r2SCAN meta-GGA predicts that a single rhodium impurity atom in L12 Ni3Pt (Pm-3m, #221) (remark: it replaces Pt; with a chemical potential of -0.36 eV for the replaced atom) has a heat of solution from its element of -0.03 eV.
r2SCAN with HSE06 band edges gives Li on Zn's site in MgZnSeS (R3m) (remark: further charges may be stable) a transition level above valence band (0/-1) of 0.60 eV and a transition level below conduction band (0/-1) of 2.42 eV.
r2SCAN with HSE06 band edges predicts that a N_{O} center in alumotantite (aluminium tantalate) (position 8d, fractional coordinates 0.23, 0.19, 0.08, growth limit with the lowest E_form for this defect) has a formation energy with Fermi level in mid gap of 2.05 eV.
r2SCAN meta-GGA gives the (110) cubic antiperovskite Ca3GeO surface (top layer half a layer of Ca, then CaGeO) (remark: The ionisation energy lies outside the usual range, so it may be wrong) an empty surface states below conduction bottom of 0.25 eV and a tensile surface stress averaged over directions of 0.6 N/m.
HSE06 hybrid DFT gives interstitial O in HfSnO4 (Cmmm) (remark: further charges may be stable) a transition level above valence band (0/-2) of 2.77 eV and a transition level below conduction band (0/-2) of 1.34 eV.
r2SCAN meta-GGA gives a self-trapped hole polaron in O15Pd5Sr6 (C2, #5) a trapping energy of 0.47 eV, a level above valence band of 1.06 eV and a distortion energy of 0.59 eV.
r2SCAN with HSE06 band edges predicts that B vacancy in cristobalite-type BAsO4 (I-4) (remark: further charges may be stable) has a unpaired electrons (charge +2) of 1, a unpaired electrons (charge +1) of 0.00, a unpaired electrons (charge 0) of 1, a unpaired electrons (charge -2) of 1 and a unpaired electrons (charge -3) of 0.00.
PBE0 predicts that the Zr_{Al}-B_{Al} associate in wurtzite aluminium nitride (remark: some electrons of B_Al–Zr_Al(-2) may be the host's own) has a transition level above valence band (-1/-2) of 5.88 eV.
r2SCAN meta-GGA gives a single ruthenium impurity atom in tetragonal iron hemiboride (I4/mcm, #140) (remark: it replaces Fe) a heat of solution at saturation of 0.30 eV, a change of volume of 3.9 Å³ per solute atom and a solute moment of 0.6 μB.
r2SCAN meta-GGA gives the (110) surface of TaSbO4 (Pnna) (ending in O over O, O, Ta and O) a calculated gap at face of 3.22 eV.
r2SCAN meta-GGA gives the (110) C5Y4 surface (Pbam, #55) (top layer C, then C and Y) a tensile surface stress averaged over directions of -0.4 N/m.
HSE06 hybrid DFT gives the (001) Ga2O14P4Sr surface (P-1, #2) (top layer half a layer of Ga, then O, from the bulk band edges) an electron affinity of 2.31 eV.
r2SCAN with HSE06 band edges gives a S_{N} center in Al2C3N6 (R-3c, #167) a transition level above valence band (+1/-1) of 2.64 eV and a transition level below conduction band (+1/-1) of 1.54 eV.
r2SCAN meta-GGA gives the (100) O5SrTi2 surface (C2, #5) (top layer O, then Sr and, on the other side, top layer O, then TiO) a mean surface energy of 0.89 J/m² and a mean tensile surface stress averaged over directions of 2.8 N/m.
r2SCAN meta-GGA gives the (10-11) Rh3Y7 surface (P6_3mc, #186) (top layer Rh, then 2 Y and, on the other side, top layer 3 Y, then Y) a mean surface energy of 1.13 J/m² and a mean tensile surface stress averaged over directions of 1.1 N/m.
HSE06 hybrid DFT predicts that N on O's site next to N on O's site in cubic Sc2O3 (Ia-3) (remark: the host may rearrange around N_O–N_O(+4)) has a binding energy (positive if they attract) (Fermi level at the host's own trapped hole's level) of -1.74 eV.
r2SCAN+rVV10 predicts that the (101) anti-Ruddlesden-Popper OP2Sr4 surface (I4/mmm, #139) (top layer SrO, then Sr and, on the other side, top layer Sr, then P) has a mean surface energy of 0.75 J/m², an empty surface states below conduction bottom of 0.39 eV and a mean tensile surface stress averaged over directions of 0.5 N/m.
PBE0 predicts that the Be_{Ga}-Be_{Ga} associate in β-gallia (remark: the host may rearrange around Be_Ga–Be_Ga(+1)) has a transition level above valence band (+1/0) of 1.28 eV.
r2SCAN meta-GGA predicts that the (110) zircon-type bismuth orthovanadate surface (top layer 2 O, then BiV, from the bulk band edges) has an ionization potential of 7.84 eV.
HSE06 hybrid DFT predicts that the (11-2) yavapaiite-type BaGeO8P2 surface (C2/m, #12) (top layer O, then O and 2 O, from the bulk band edges) has an electron affinity of 2.39 eV.
r2SCAN meta-GGA predicts that a dilute Ga solute in ScMnSi2 (Pbam) (remark: it replaces Si; with a chemical potential of -0.14 eV for the replaced atom) has a heat of solution from its element of 0.02 eV.
HSE06 hybrid DFT predicts that an In_{Nb} center in B-niobia (remark: further charges may be stable) has a transition level above valence band (0/-1) of 0.92 eV, a transition level below conduction band (0/-1) of 3.18 eV, a transition level above valence band (-1/-2) of 1.32 eV and a transition level below conduction band (-1/-2) of 2.77 eV.
HSE06 hybrid DFT predicts that the Ga_{Si}-B_{Si} associate in quartz (silicon dioxide) (P3_221, #154) (remark: the host may rearrange around B_Si–Ga_Si(0)) has a binding energy (positive if they attract) (B_Si(0) + Ga_Si(0) → B_Si–Ga_Si(0)) of 1.34 eV.
HSE06 hybrid DFT gives a Si_{Al} center in Al2Ca3P4 (C2/c, #15) (remark: further charges may be stable) a transition level above valence band (+1/-1) of 1.86 eV and a transition level below conduction band (+1/-1) of 0.07 eV.